formula  symmetry  method  result
Zr3IrGa5 intermetallic  P-62m, no. 189  r2SCAN  unscreened free-electron (Drude) plasma energy 3.22 eV; unscreened plasma energy (minimum over polarisation directions) 2.98 eV; energy of the lowest plasmon mode 16.43 eV; total solar absorptance of an opaque surface 49 %; T_lum (film thickness 10 nm) 18 %; spectral width of the indefinite-permittivity range 0.00 eV
ScTa2Pt9  P4/mmm  r2SCAN  unscreened free-electron (Drude) plasma energy 2.45 eV; unscreened plasma energy (minimum over polarisation directions) 1.77 eV; total solar absorptance of an opaque surface 45 %; T_lum (film thickness 10 nm) 13 %; spectral width of the indefinite-permittivity range 0.00 eV; interband ε2 averaged over 800–2500 nm 23
TbPt2Si (terbium platinum silicide)  Pnma, no. 62  r2SCAN  unscreened free-electron (Drude) plasma energy 2.77 eV; unscreened plasma energy (minimum over polarisation directions) 2.33 eV; energy of the lowest plasmon mode 18.14 eV; total solar absorptance of an opaque surface 48 %; T_lum (film thickness 10 nm) 22 %; spectral width of the indefinite-permittivity range 0.00 eV
BaAgSb2  P4/nmm  r2SCAN+rVV10  unscreened free-electron (Drude) plasma energy 3.86 eV; unscreened plasma energy (minimum over polarisation directions) 1.03 eV; energy of the lowest plasmon mode 11.65 eV; total solar absorptance of an opaque surface 46 %; T_lum (film thickness 10 nm) 68 %; spectral width of the indefinite-permittivity range 1.12 eV
Ca2CuSi (calcium copper silicide)  R3m, no. 160  r2SCAN+rVV10  unscreened free-electron (Drude) plasma energy 3.52 eV; unscreened plasma energy (minimum over polarisation directions) 2.11 eV; energy of the lowest plasmon mode 11.34 eV; quasi-static Q_LSPR (−ε1/ε2) at 633 nm 0.23; total solar absorptance of an opaque surface 43 %; T_lum (film thickness 10 nm) 45 %
Pd3AgZn12  P4/mmm  r2SCAN  unscreened free-electron (Drude) plasma energy 8.31 eV; unscreened plasma energy (minimum over polarisation directions) 8.03 eV; energy of the lowest plasmon mode 12.93 eV; quasi-static Q_LSPR (−ε1/ε2) at 633 nm 0.95; total solar absorptance of an opaque surface 21 %; T_lum (film thickness 10 nm) 29 %
S5 Se1 Y6  C2/m, no. 12  r2SCAN  unscreened free-electron (Drude) plasma energy 4.55 eV; unscreened plasma energy (minimum over polarisation directions) 3.55 eV; energy of the lowest plasmon mode 2.99 eV; transparency bandwidth above the plasmon resonance 0.00 eV; quasi-static Q_LSPR (−ε1/ε2) at 633 nm 2.6; total solar absorptance of an opaque surface 27 %
Hf4PtAg  P4/mmm  r2SCAN  unscreened free-electron (Drude) plasma energy 3.89 eV; unscreened plasma energy (minimum over polarisation directions) 2.70 eV; energy of the lowest plasmon mode 13.42 eV; total solar absorptance of an opaque surface 43 %; T_lum (film thickness 10 nm) 20 %; spectral width of the indefinite-permittivity range 0.00 eV
CuPd2PtO6 (copper palladium platinum oxide)  Cmmm, no. 65  r2SCAN+U  unscreened free-electron (Drude) plasma energy 1.73 eV; unscreened plasma energy (minimum over polarisation directions) 0.69 eV; energy of the lowest plasmon mode 8.44 eV; total solar absorptance of an opaque surface 57 %; T_lum (film thickness 10 nm) 30 %; spectral width of the indefinite-permittivity range 0.18 eV
Ca6YSe8 (calcium yttrium selenide)  Fm-3m, no. 225  r2SCAN+rVV10  unscreened free-electron (Drude) plasma energy 1.49 eV; energy of the lowest plasmon mode 10.20 eV; total solar absorptance of an opaque surface 82 %; T_lum (film thickness 10 nm) 95 %; interband ε2 averaged over 800–2500 nm 3.7
Ca3AuZn3 intermetallic  C2/m, no. 12  r2SCAN  unscreened free-electron (Drude) plasma energy 3.70 eV; unscreened plasma energy (minimum over polarisation directions) 2.60 eV; energy of the lowest plasmon mode 10.88 eV; quasi-static Q_LSPR (−ε1/ε2) at 633 nm 1.1; total solar absorptance of an opaque surface 29 %; T_lum (film thickness 10 nm) 41 %
MnIr2Pt intermetallic  P4/mmm, no. 123  r2SCAN  unscreened free-electron (Drude) plasma energy 4.86 eV; quasi-static Q_LSPR (−ε1/ε2) at 633 nm 0.37; total solar absorptance of an opaque surface 28 %; T_lum (film thickness 10 nm) 14 %; interband ε2 averaged over 800–2500 nm 79
Sc2Pd  P-62m  r2SCAN  unscreened free-electron (Drude) plasma energy 2.44 eV; unscreened plasma energy (minimum over polarisation directions) 1.60 eV; energy of the lowest plasmon mode 12.39 eV; total solar absorptance of an opaque surface 50 %; T_lum (film thickness 10 nm) 39 %; spectral width of the indefinite-permittivity range 0.00 eV
CoPt2 intermetallic  Immm, no. 71  r2SCAN  unscreened free-electron (Drude) plasma energy 6.09 eV; unscreened plasma energy (minimum over polarisation directions) 5.10 eV; quasi-static Q_LSPR (−ε1/ε2) at 633 nm 0.60; total solar absorptance of an opaque surface 30 %; T_lum (film thickness 10 nm) 17 %; spectral width of the indefinite-permittivity range 0.00 eV
CaPt2AlGe  P4/nmm  r2SCAN  unscreened free-electron (Drude) plasma energy 4.74 eV; unscreened plasma energy (minimum over polarisation directions) 4.11 eV; energy of the lowest plasmon mode 14.91 eV; quasi-static Q_LSPR (−ε1/ε2) at 633 nm 0.85; total solar absorptance of an opaque surface 35 %; T_lum (film thickness 10 nm) 42 %
Sr3Al2Si3 (strontium aluminum silicide)  Cmcm, no. 63  r2SCAN  unscreened free-electron (Drude) plasma energy 2.62 eV; unscreened plasma energy (minimum over polarisation directions) 1.86 eV; energy of the lowest plasmon mode 1.42 eV; transparency bandwidth above the plasmon resonance 0.00 eV; total solar absorptance of an opaque surface 56 %; T_lum (film thickness 10 nm) 32 %
Ca2Pd3CuSb4 (calcium palladium copper antimonide)  P-4m2, no. 115  r2SCAN  unscreened free-electron (Drude) plasma energy 4.06 eV; unscreened plasma energy (minimum over polarisation directions) 3.54 eV; energy of the lowest plasmon mode 2.19 eV; transparency bandwidth above the plasmon resonance 0.00 eV; quasi-static Q_LSPR (−ε1/ε2) at 633 nm 0.55; total solar absorptance of an opaque surface 42 %
Ba2In3Ga  Cm  r2SCAN  unscreened free-electron (Drude) plasma energy 2.20 eV; unscreened plasma energy (minimum over polarisation directions) 1.77 eV; energy of the lowest plasmon mode 10.55 eV; total solar absorptance of an opaque surface 42 %; T_lum (film thickness 10 nm) 16 %; spectral width of the indefinite-permittivity range 0.00 eV
CuZnGa3 intermetallic  C2/m, no. 12  r2SCAN  unscreened free-electron (Drude) plasma energy 8.31 eV; unscreened plasma energy (minimum over polarisation directions) 7.40 eV; energy of the lowest plasmon mode 13.62 eV; quasi-static Q_LSPR (−ε1/ε2) at 633 nm 1.1; total solar absorptance of an opaque surface 17 %; T_lum (film thickness 10 nm) 13 %
YScHf2As4 (yttrium scandium hafnium arsenide)  P2/m, no. 10  r2SCAN  unscreened free-electron (Drude) plasma energy 4.89 eV; unscreened plasma energy (minimum over polarisation directions) 4.65 eV; energy of the lowest plasmon mode 18.24 eV; total solar absorptance of an opaque surface 54 %; T_lum (film thickness 10 nm) 42 %; spectral width of the indefinite-permittivity range 0.00 eV
Ca2PdPt3Al4 intermetallic  P-4m2, no. 115  r2SCAN  unscreened free-electron (Drude) plasma energy 4.55 eV; unscreened plasma energy (minimum over polarisation directions) 3.69 eV; energy of the lowest plasmon mode 11.44 eV; quasi-static Q_LSPR (−ε1/ε2) at 633 nm 1.1; total solar absorptance of an opaque surface 29 %; T_lum (film thickness 10 nm) 37 %
Hf6PtAl2 intermetallic  P-62m, no. 189  r2SCAN  unscreened free-electron (Drude) plasma energy 3.84 eV; unscreened plasma energy (minimum over polarisation directions) 1.83 eV; energy of the lowest plasmon mode 16.09 eV; total solar absorptance of an opaque surface 45 %; T_lum (film thickness 10 nm) 21 %; spectral width of the indefinite-permittivity range 0.00 eV
KPdSb2 (potassium palladium antimonide)  R3m, no. 160  r2SCAN+rVV10  unscreened free-electron (Drude) plasma energy 3.56 eV; unscreened plasma energy (minimum over polarisation directions) 1.26 eV; energy of the lowest plasmon mode 12.45 eV; total solar absorptance of an opaque surface 53 %; T_lum (film thickness 10 nm) 34 %; spectral width of the indefinite-permittivity range 0.10 eV
La3Ni2Rh6Pt intermetallic  R-3m, no. 166  r2SCAN  unscreened free-electron (Drude) plasma energy 3.09 eV; unscreened plasma energy (minimum over polarisation directions) 2.73 eV; energy of the lowest plasmon mode 10.45 eV; quasi-static Q_LSPR (−ε1/ε2) at 633 nm 0.35; total solar absorptance of an opaque surface 36 %; T_lum (film thickness 10 nm) 19 %